Calculated properties

[DFT-PBE] Ti₃SnO₈ (space group C2/m): hole effective mass (harmonic mean over directions) = 2.354 m_0
[DFT-PBEsol] ordered Sn₀.₅Si₀.₅O₂ (space group Pc), +2% biaxial strain in the (001) plane (remark: doubtful): hole effective mass (harmonic mean over directions) = 5.162 m_0
[DFT-PBE] CsScSeTe (space group Fmmm) (remark: doubtful): hole effective mass (harmonic mean over directions) = 1.817 m_0
[PW91] CdZnTe2 (space group P-4m2), -3% biaxial strain in the (001) plane: hole effective mass (harmonic mean over directions) = 0.151 m_0, E_strain = 9.546 meV atom⁻¹, mean in-plane stress (negative in compression) = -1.605 GPa